crystal & space group & theory & result \\
\hline
KCmS4 & P4/nbm & r²SCAN & electron DOS effective mass 3.4 mₑ; electron effective density of states (Nc) at room temperature 1.6e+20 cm^-3; energy separation to the next conduction band of the same spin 0.18 eV; hole effective mass 0.66 mₑ; m$_{dh}$* 1.4 mₑ; N$_{V}$ (300 K) 4.1e+19 cm^-3 \\
Hf$_{2}$ON$_{2}$ & P1 & r²SCAN & electron DOS effective mass 0.67 mₑ; electron effective density of states (Nc) at room temperature 1.4e+19 cm^-3; CB1–CB2 separation 0.68 eV; hole effective mass 2.3 mₑ; m$_{dh}$* 3.5 mₑ; N$_{V}$ (300 K) 1.7e+20 cm^-3 \\
TaO(AsO$_{4}$) & Pnma & r²SCAN & electron DOS effective mass 2.8 mₑ; electron effective density of states (Nc) at room temperature 1.2e+20 cm^-3; CB1–CB2 separation 0.00 eV; hole effective mass 2.6 mₑ; m$_{dh}$* 7.3 mₑ; N$_{V}$ (300 K) 4.9e+20 cm^-3 \\
CsRbSiTe2Se & C2/m & r2SCAN+rVV10 & electron DOS effective mass 1.1 mₑ; electron effective density of states (Nc) at room temperature 2.7e+19 cm^-3; CB1–CB2 separation 0.69 eV; hole effective mass 1.9 mₑ; m$_{dh}$* 3.5 mₑ; N$_{V}$ (300 K) 1.7e+20 cm^-3 \\
C16H14F3N5O & P21 & r2SCAN+rVV10 & electron DOS effective mass 22 mₑ; electron effective density of states (Nc) at room temperature 2.5e+21 cm^-3; CB1–CB2 separation 0.00 eV; hole effective mass 32 mₑ; m$_{dh}$* 12 mₑ; N$_{V}$ (300 K) 1.1e+21 cm^-3 \\
CoVBr6 & C2/m & r2SCAN+U+rVV10 & electron DOS effective mass 3.3 mₑ; electron effective density of states (Nc) at room temperature 1.5e+20 cm^-3; energy separation to the next conduction band of the same spin 0.02 eV; hole effective mass 2.1 mₑ; m$_{dh}$* 3.1 mₑ; N$_{V}$ (300 K) 1.4e+20 cm^-3 \\
C$_{13}$H$_{15}$ClN$_{2}$O$_{4}$ & P-1 & r2SCAN+rVV10 & electron DOS effective mass 3.5 mₑ; electron effective density of states (Nc) at room temperature 1.7e+20 cm^-3; CB1–CB2 separation 0.26 eV; hole effective mass 5.0 mₑ; m$_{dh}$* 5.9 mₑ; N$_{V}$ (300 K) 3.6e+20 cm^-3 \\
NaBiB$_{2}$O$_{5}$ & C2 & r²SCAN & electron DOS effective mass 1.7 mₑ; electron effective density of states (Nc) at room temperature 5.4e+19 cm^-3; CB1–CB2 separation 0.99 eV; hole effective mass 4.5 mₑ; m$_{dh}$* 6.3 mₑ; N$_{V}$ (300 K) 3.9e+20 cm^-3 \\
K3InAs2 & Ibam & r2SCAN+rVV10 & electron DOS effective mass 0.16 mₑ; electron effective density of states (Nc) at room temperature 1.6e+18 cm^-3; CB1–CB2 separation 1.18 eV; hole effective mass 2.7 mₑ; m$_{dh}$* 3.9 mₑ; N$_{V}$ (300 K) 1.9e+20 cm^-3 \\
K$_{2}$Au$_{2}$SnS$_{4}$ & P-1 & r2SCAN+rVV10 & electron DOS effective mass 0.50 mₑ; electron effective density of states (Nc) at room temperature 8.9e+18 cm^-3; CB1–CB2 separation 0.29 eV; hole effective mass 1.2 mₑ; m$_{dh}$* 1.3 mₑ; N$_{V}$ (300 K) 3.7e+19 cm^-3 \\
WTeO$_{6}$ & P2$_{1}$/c & r²SCAN & electron DOS effective mass 0.80 mₑ; electron effective density of states (Nc) at room temperature 1.8e+19 cm^-3; CB1–CB2 separation 0.00 eV; hole effective mass 3.3 mₑ; m$_{dh}$* 5.7 mₑ; N$_{V}$ (300 K) 3.4e+20 cm^-3 \\
Ba$_{2}$CmWO$_{6}$ & C2/m & r2SCAN+U & electron DOS effective mass 1.5 mₑ; electron effective density of states (Nc) at room temperature 4.4e+19 cm^-3; energy separation to the next conduction band of the same spin 0.04 eV; hole effective mass 1.8 mₑ; m$_{dh}$* 2.9 mₑ; N$_{V}$ (300 K) 1.2e+20 cm^-3 \\
C$_{4}$H$_{5}$N$_{3}$BrCl & P-1 & r2SCAN+rVV10 & electron DOS effective mass 5.8 mₑ; electron effective density of states (Nc) at room temperature 3.5e+20 cm^-3; CB1–CB2 separation 0.24 eV; hole effective mass 1.7 mₑ; m$_{dh}$* 3.0 mₑ; N$_{V}$ (300 K) 1.3e+20 cm^-3 \\
RbLiDy$_{2}$O$_{4}$ & Cmcm & r²SCAN & electron DOS effective mass 0.82 mₑ; electron effective density of states (Nc) at room temperature 1.9e+19 cm^-3; CB1–CB2 separation 0.18 eV; hole effective mass 4.8 mₑ; m$_{dh}$* 7.8 mₑ; N$_{V}$ (300 K) 5.5e+20 cm^-3 \\
Rb$_{3}$Pa$_{2}$PuO$_{9}$ & P-3m1 & r²SCAN & electron DOS effective mass 12 mₑ; electron effective density of states (Nc) at room temperature 9.8e+20 cm^-3; energy separation to the next conduction band of the same spin 0.42 eV; separation between E$_{c}$↑ and E$_{c}$↓ 0.94 eV; hole effective mass 15 mₑ; m$_{dh}$* 12 mₑ \\
thorium(IV) selenide (ThSe$_{2}$) & Pnma & r2SCAN+rVV10 & electron DOS effective mass 0.78 mₑ; electron effective density of states (Nc) at room temperature 1.7e+19 cm^-3; CB1–CB2 separation 0.64 eV; hole effective mass 0.55 mₑ; m$_{dh}$* 0.59 mₑ; N$_{V}$ (300 K) 1.1e+19 cm^-3 \\